DFT results

## Si-doped Σ5 (210)[001] symmetric tilt grain boundary in fcc Ir, taking the place of iridium atoms, 6.05 solute atoms per square nanometre
r²SCAN results
remark: the solute changed the boundary's structure
d_min(Si-Ir): 2.33 angstrom
silicon solute charge by Bader partitioning: 1.56 e
Δδ_n (normal expansion, relative to clean GB): -0.27 angstrom

## amorphous In-Ga oxide (In:Ga = 1:5), H atom (neighbours Ga at 1.64 Å (which has 3 O), Ga at 2.03 Å (4 O); nearest O at 2.50 and 2.62 Å) at an O vacancy holding two H (charge +2; as one H on metal and a hydroxyl; the missing O was bonded to 1 In and 3 Ga; nearest metals Ga at 1.9 Å, Ga at 2.2 Å, Ga at 2.3 Å, In at 2.5 Å and Ga at 3.6 Å)
LAK on r²SCAN geometries results
remark: such values missed their lab check, which had only other elements; a learned potential made the glass
²H QCC (C_Q): 0.071 MHz
η (EFG): 0.14

## metathesis reaction Al(CH3)3 + Si2H6 → AlH(CH3)2 + CH3SiH2SiH3 in the gas phase
transition-state theory with Eckart tunneling on ωB97M-V//ωB97X-D3(BJ) results
remark: not checked against measurements
log10(k_∞/cm³ molecule⁻¹ s⁻¹) at 100 °C: -27.7
log10(k_∞/cm³ molecule⁻¹ s⁻¹) at 200 °C: -24.9
log10(k_∞/cm³ molecule⁻¹ s⁻¹) at 300 °C: -23.1
log10(k_∞/cm³ molecule⁻¹ s⁻¹) at 400 °C: -21.8

## platinum dialuminide (Fm-3m), interstitial chlorine atom (Cl_i), a further low-energy defect structure, host Al shifted out of lattice positions, 2 Al and 2 Pt around the Cl atom, which lies 1.57 Å from the closest ideal Al site
r²SCAN results
remark: rough, from a coarse k-mesh
V_rel: 24.2 Å³

## m-zirconium oxide, oxygen vacancies, 3-fold O site, q = +2, 1e20 cm⁻³ defects, no phonon-carrier scattering, a < b < c setting
PBEsol (partly with r²SCAN force constants) + T-matrix and Boltzmann transport results
remark: the same calculation in r2SCAN missed its lab check on dopants that give free carriers; the defect's scattering is probably a little low; the host's anharmonic force constants fit less well than usual; a lower structure may have been missed; this charge state may not be the stable one
lattice thermal conductivity κ_lat in the [100] direction at 300 K: 8.88 W m-1 K-1
κ_ph (∥ b, T = 300 K): 10.4 W m-1 K-1
phonon thermal conductivity normal to the (001) plane at 300 K: 7.92 W m-1 K-1

## gaseous LaO, name: lanthanum monoxide
B2GP-PLYP-D3(BJ)//ωB97X-D3(BJ) results
remark: not checked against measurements
first vertical ionization energy: 5.38 eV
adiabatic ionization energy: 5.29 eV
EA (vertical): 0.95 eV

## alpha-quartz SiO2 (P3221), As on Si's site, net spin 0 μB at charge +1 and 1 μB at charge 0
DD-r²SCAN results
remark: one charge is never the lowest (negative U)
mass-weighted lattice relaxation ΔQ between the +1 and 0 charge states: 5.40 amu^½ Å
peak atomic displacement for the +1/0 charge-state pair: 0.57 angstrom

## ZrO2:Ti (Pca2₁, Ti on 6.25% of cation sites), (111) film, ε_xx = ε_yy = 0%, single SQS cell (Zr30Ti2O64)
r²SCAN+rVV10 results
remark: not checked against measurements
a-axis length: 5.267 angstrom
b-axis lattice constant: 5.037 angstrom
lattice parameter c: 5.064 angstrom

## the aqueous cleavage of the Si-O bond of Si(CH3)3-OSiH3 (a cluster model of a low-k organosilicate) by two HF, 3 further explicit waters, etchant at 1 mol/L, its parts already together, direct path with no adduct
PBE0-D3(BJ)/SMD//B3LYP-D4 results
remark: this method missed its lab check
G_rel of the reactant complex (RC) at 25 °C, with the infinitely separated reactants set to zero: 24.2 kJ/mol
free-energy barrier from the separated reactants at 25 °C for forming Si–F and breaking Si–O with 5 H transfers: 93.6 kJ/mol
ΔG(separated reactants → product complex) at 25 °C: 17.9 kJ/mol

## H2O* + F* → HF* + OH* on Mo(110) predosed to 10.7 F per nm², supercell area of 1.12 nm²
RPBE//rev-vdW-DF2 results
remark: not checked against measurements; the layer rearranges into a higher form than its reference, and a lower one may exist; an adsorbed state may be short-lived; the layer has a lower arrangement that the search missed
Δ_rE for separately adsorbed species: 0.29 eV

## added Cu atom in a-Na2Si2O5, defect charge +1, energetically preferred site of each cell, arithmetic mean over cells
r²SCAN results
remark: a learned potential made the glass
net Bader charge of Cu: 0.59 e
total magnetization: 0 Bohr magnetons

## tungsten silicide (I4/mmm), platinum diffusing by the vacancy mechanism, replacing tungsten, with a tungsten-site vacancy as its partner
optB86b-vdW on r²SCAN geometries results
remark: not checked against measurements; an upper bound; activation energies built on it missed their lab check
barrier to migration parallel to the (001) plane: 6.29 eV
upper limit on the migration energy for diffusion in all three dimensions: 7.20 eV
peak energy of the highest impurity–vacancy exchange step, measured from the most strongly bound impurity–vacancy pair: 2.85 eV

## reaction [Cr(H2O)6]³⁺ + NO3⁻ ⇌ [Cr(NO3)(H2O)5]²⁺ + H2O in aqueous solution, ligand, in any protonation state: nitrate
ωB97M-V/SMD//B3LYP-D4 with no outer waters results
remark: this method missed its lab check; the method's mean absolute error on like measurements is 8.1 log units
log10 of the association constant at 25 °C: 3.7
ΔG° of reaction at 25 °C: -21.4 kJ/mol

## near-surface diffusion of atomic Cl into the Cu(111) slab, 2.0 Cl atoms/nm², from its most stable site on the surface to that 2.15 to 4.3 Å deep
rev-vdW-DF2 results
remark: not checked against measurements; a whole plane shifted sideways, so it may depend on the slab's size; the saddle leads to a state with a displaced host atom
frequency factor at 300 °C: 1.1e+12 s⁻¹

## rutile-structured TiO2, epitaxial (001) film fully strained on a MoO2 substrate, I-4 phase, parent rutile axes a ≤ b
GGA-PBEsol results
remark: not checked against measurements
unit-cell dimension a: 4.846 angstrom
b-axis length: 4.846 angstrom
c: 2.876 angstrom
volume per f.u.: 33.77 Å³

## CuI(110), reaction Cu* + I* + CO(g) → Cu vacancy + CuI(CO)(g) at a top Cu atom (originally bonded to 3 I), 1.52 nm² supercell
HSE06-D3(BJ)//r²SCAN+rVV10 results
remark: not checked against measurements; includes a rearrangement of the surface; the vacancy's form may be peculiar to r2SCAN+rVV10
overall reaction energy per removed atom: 2.78 eV

## reaction Ir(acac)* → Ir(CH3C(O)CHC(CH2)O)* + H* on Si-terminated IrSi(011) (axes b < a < c), acac: acetylacetonate
harmonic transition-state theory on optB88-vdW//rev-vdW-DF2 results
remark: the same calculation in rev-vdW-DF2 missed its lab check on barriers
log10 of the forward rate coefficient in s⁻¹ at 200 °C: 5.8
log10 of the forward rate coefficient in s⁻¹ at 300 °C: 6.8
log10 of the forward rate coefficient in s⁻¹ at 400 °C: 7.6
300 °C reverse rate constant per site at unit coverages, log10(k/s⁻¹): 8.5

## gas-phase dissociative ionization e⁻ + B(iPr)Cl2 → B(iPr)Cl⁺ + Cl + 2 e⁻
CCSD(T)//ωB97X-D3(BJ) results
remark: not checked against measurements
E_th (thermochemical, 0 K): 11.69 eV

## Be,O-codoped wurtzite AlN with 2.08% of the cation sites occupied by Be and 2.08% of the anion sites by O, cell and ions relaxed to zero stress, single Al47BeN47O SQS cell
r²SCAN+rVV10 results
CN_eff(Al): 4.0
mean interatomic distance from Al to its bonded neighbors: 1.887 angstrom
CN_eff(Be): 3.0
mean interatomic distance from Be to its bonded neighbors: 1.718 angstrom
CN_eff(N): 4.0
mean interatomic distance from N to its bonded neighbors: 1.883 angstrom

## activated complex through which Ga(C2H5)3 and SiH2Cl2 exchange ligands in the gas phase to form Ga(C2H5)2Cl and SiH2ClCH2CH3, along the singlet reaction coordinate
ωB97X-D3(BJ) results
imaginary-mode wavenumber (magnitude): 131 1/cm
d(Ga–Si) of the additional bond between the reactants: 2.81 angstrom
Mayer bond order for the additional inter-reactant Ga-Si bond: 0.12
net charge of the first reactant fragment from Hirshfeld population analysis: 0.18 e

## regular Si-O bond near the interface of nitrided SiO2 on Si(001), 0.9 Å into the amorphous SiO2 from interface 1, total charge 0, reaction: among the atoms of Si-O + H2, a step that breaks H-H and forms Si-H and O-H
r²SCAN+rVV10 results
remark: one path at one site in one model; a more direct path may be much lower; a higher saddle may be missing; not checked against measurements
activation barrier in the forward direction: 2.91 eV
reverse reaction barrier: 0.60 eV

## clean Si0.75Ge0.25(001)-2×1, band of the wag of SiH2 bonded to two Si (mixed with the twist of SiH2 bonded to two Si; one mode per cell) at the reacting site after the step Si2H6(g) → Si2H5* + H* (at the two atoms of one dimer (bare Si and bare Si)), 2.4 nm² cell
rev-vdW-DF2 results
remark: not checked against measurements; the product may have lower forms
infrared band strength per cell for out-of-plane polarisation: 1.4 km/mol

## ordered Ga0.125Al0.875N (Cm), sodium substitutional on aluminum (NaAl), chemically ordered alloy, 2a site, 4 N neighbors, mean bond length 1.90 Å
r²SCAN with HSE06 band edges results
remark: a lower state may be missing; a further charge may be stable
lowest stable defect charge state: -2 e

## individual Cs atom on free-standing graphene with a pore-6 defect (six atoms of one ring removed) and 6 N substitutionals on the rim sites, relaxed adsorption geometry
r²SCAN+rVV10 results
net Bader charge of Cs: 0.88 e
Hirshfeld spin population of Cs, N↑ − N↓: 0.00 Bohr magnetons
total magnetization: 0 Bohr magnetons
nearest-neighbour Cs–N distance: 3.08 angstrom